{"compound": "wurtzite SiGe", "space_group": "P63mc", "system": "(10-10) surface, 6.8 Å film, hydrogen-capped", "method": "DFT (r2SCAN)", "distance between the slab's top and bottom atomic planes, not counting H [Å]": 4.437, "d_min (non-H atoms only) [Å]": 2.386}
{"compound": "diamond-cubic Ge(110) slab", "space_group": "Fd-3m, cubic", "system": "slab thickness 18.3 Å, H-passivated", "method": "DFT (r2SCAN)", "distance between the slab's top and bottom atomic planes, not counting H [Å]": 15.96, "d_min (non-H atoms only) [Å]": 2.435}
{"compound": "GeSn(11-20) slab", "space_group": "R-3m, rhombohedral", "system": "slab thickness 6.6 Å, H-passivated", "method": "DFT-PBE", "distance between the slab's top and bottom atomic planes, not counting H [Å]": 4.595, "d_min (non-H atoms only) [Å]": 2.505}